DFT results

Q: What does WC give for monoclinic ordered In0.75Al0.25N (C2/m) (remark: doubtful: it includes the strain energy of another functional's geometry)?
A: The formation energy is -0.30 eV/atom.

Task: estimate the PBE+D3(BJ) result for rhombohedral ordered Ga0.5Al0.5P (R3m).
Answer: formation energy -0.52 eV/atom